DFT-r2SCAN gives Sr2IrPtSn4 [No. 38] a σ_abs/V for a small spherical nanoparticle in water at λ = 400–700 nm of 18 μm²/μm³ and a σ_abs/V for a small spherical nanoparticle in water at λ = 700–1350 nm of 8.6 μm²/μm³. DFT-r2SCAN predicts that SrMgAgIn2 [Imm2] has a σ_abs/V for a small spherical nanoparticle in water at λ = 400–700 nm of 19 μm²/μm³ and a σ_abs/V for a small spherical nanoparticle in water at λ = 700–1350 nm of 7.2 μm²/μm³. DFT-r2SCAN gives NbMoRhPt [Pmmm] a σ_abs/V for a small spherical nanoparticle in water at λ = 400–700 nm of 8.5 μm²/μm³ and a σ_abs/V for a small spherical nanoparticle in water at λ = 700–1350 nm of 3.8 μm²/μm³. DFT-r2SCAN predicts that V2Rh9Al [P4/mmm] has a σ_abs/V for a small spherical nanoparticle in water at λ = 400–700 nm of 6.5 μm²/μm³ and a σ_abs/V for a small spherical nanoparticle in water at λ = 700–1350 nm of 2.1 μm²/μm³.